CsRbO6Cl2 [R3m, rhombohedral] / LDA (remark: doubtful: it includes the strain energy of another functional's geometry) / RbO3Cl–CsO3Cl mixing energy (R3m endmembers as reference) 6.520 meV per atom